Computed values

[DFT-HSE06] Cu2GeTe2Se in No. 9: theoretical min. direct gap = 0.27 eV
[DFT-HSE06] Eu2SbI in No. 166: theoretical min. direct gap = 1.52 eV
[DFT-HSE06] ZrTeS in No. 156: theoretical min. direct gap = 0.85 eV
[DFT-HSE06] Ag2SiO3 (silver metasilicate) in No. 19: theoretical min. direct gap = 2.02 eV, theoretical Eg^SOC = 2.00 eV